Calculated properties

orthorhombic Ba3Sr2CdO6 (space group No. 47) / PBE+D3 (remark: doubtful: it includes the strain energy of another functional's geometry) / mixing enthalpy with respect to Pmmm Sr5CdO6 and Pmmm Ba5CdO6 64.34 meV per atom